First-principles data

Compound	System	Method	Remark	Adsorption energy, negative when adsorption is favourable [eV]
amorphous SiO2 bearing 4.1 Si-CH3 per nm², with adsorbed TaCl5	coverage 0.69 per nm², intact	r²SCAN+rVV10	not checked against measurements; one small patch, and a learned potential made the glass	-0.55